First-principles data

r2SCAN gives an O atom (neighbours Zn at 1.91 Å (which has 4 O), In at 2.11 Å (5 O), In at 2.15 Å (3 O); 3.48 Å from the defect) at an O vacancy holding one H (charge -1; as H on metal; the missing O was bonded to 2 In and 1 Ga; nearest metals Zn at 1.7 Å, In at 2.0 Å, In at 2.5 Å, Zn at 3.0 Å and Ga at 3.5 Å) in a-InGaZnO₄ model prepared by cooling at 270 K/ps (remark: not checked against measurements; a learned potential made the glass; it may ionize in a larger cell; metals trap two of the electrons, and in HSE06 such forms are almost never as stable as charge +1; without the cell's charged background, about 0.2 eV higher per unit of positive charge; with the core hole its sign may differ) an initial-state contribution to the O 1s binding energy shift from the average over O atoms in the defect-free film of -0.95 eV and an initial-state chemical shift of the O 1s XPS binding energy from the same atom's defect-free value of -1.38 eV.
r2SCAN predicts that an O atom (bonded to 2 In and 2 Zn; 2.76 Å from the defect) at an O vacancy holding one H (charge -1; as H on metal; the missing O was bonded to 2 In and 2 Zn; nearest metals Zn at 1.5 Å, In at 2.1 Å, In at 2.2 Å, Zn at 2.4 Å and In at 3.4 Å) in a-InGaZnO (In:Ga:Zn = 2:1:1) (remark: not checked against measurements; a learned potential made the glass; it may ionize in a larger cell; metals trap two of the electrons, and in HSE06 such forms are almost never as stable as charge +1; without the cell's charged background, about 0.2 eV higher per unit of positive charge; with the core hole its sign may differ) has an initial-state contribution to the O 1s binding energy shift from the average over O atoms in the defect-free film of 0.44 eV and an initial-state chemical shift of the O 1s XPS binding energy from the same atom's defect-free value of 0.17 eV.
r2SCAN gives an O atom (bonded to 4 Zn; 2.90 Å from the defect) at an O vacancy (charge +2; the missing O was bonded to 1 In and 3 Zn; nearest metals Zn at 2.4 Å, Zn at 2.4 Å, Zn at 2.4 Å, In at 2.6 Å and Zn at 3.1 Å) in a-InGaZnO (In:Ga:Zn = 1:1:4) (remark: not checked against measurements; a learned potential made the glass; includes a lasting rearrangement of the glass; without the cell's charged background, about 0.2 eV higher per unit of positive charge; with the core hole its sign may differ) an initial-state contribution to the O 1s binding energy shift from the average over O atoms in the defect-free film of 0.28 eV and an initial-state chemical shift of the O 1s XPS binding energy from the same atom's defect-free value of 0.13 eV.